Computed values

When CaCo₂N₂ (calcium cobalt nitride) in I4/mcm is calculated with r²SCAN, the absorption of a small sphere in water (400 to 700 nm) is 11 μm²/μm³ and the absorption of a small sphere in water (700 to 1350 nm) is 3.7 μm²/μm³.
When the Ca-Rh-Ga compound Ca₄RhGa in C2/c is calculated with r²SCAN, the field gradient Vzz (Rh) is -12.6 ×10²¹ V/m², the field gradient's asymmetry (Rh) is 0.02, the field gradient Vzz (Ga) is 6.48 ×10²¹ V/m², the field gradient's asymmetry (Ga) is 0.72, the quadrupole coupling size (Ga) is 26.8 MHz and the highest NQR line (Ga) is 14.5 MHz.
We ran r²SCAN on Na₂SeS₃ in P2₁/c and found that its nearest neighbours (Se–S) is 2.19 Å and its nearest neighbours (Na–S) is 2.83 Å.
We ran r²SCAN on Hf2InB in P63/mmc and found that its calculated band gap is 0.00 eV.
When the Sc-Ni-Sn compound ScNi₂Sn in P6₃/mmc is calculated with r²SCAN, the interband ε2 (0.5 eV) is 30, the interband ε2 (0.75 eV) is 25, the interband ε2 (1 eV) is 36, the interband ε2 (1.25 eV) is 25, the interband ε2 (1.5 eV) is 16 and the interband ε2 (2 eV) is 14.
When Gd₂H₄S in R3̄m is calculated with r²SCAN, the electron mass (in the ab plane) is 1.9 m_e and the electron mass (along c) is 0.66 m_e.
We ran r²SCAN on the V-W-Ru compound V₃WRu₂ in P4/mmm and found that its states at the Fermi level is 0.73 per eV per atom.
We ran r²SCAN on the Nb-Co-Au-Zn compound NbCoAuZn in P4mm and found that its colour CIELAB (L*) is 79, its colour CIELAB (a*) is -2, its colour CIELAB (b*) is 8 and its colour CIELAB (C*) is 8.